First-principles data

formula; space group; system; method; result
(101̄0) Mo₃KSe₃ surface; P6₃/m; -; DFT (r2SCAN); surface energy γ 0.2 J m-2
Sc6MgRu5; Immm; (100) surface; DFT (r2SCAN); E_vac − E_F 4.0 eV
PdSr₄Ba₁₁O₁₆; I4/mmm; -; DFT-PBEsol; volume 19 Å^3/atom
V₂TiO₆; Cm; -; r²SCAN+U+rVV10; volume 11 Å^3/atom